{"compound": "tetragonal Sr2Ir3PdGa4", "space_group": "P-4m2", "system": "193Ir Mössbauer spectrum", "method": "r²SCAN", "mean IS (vs. metallic Ir) [mm/s]": 0.71}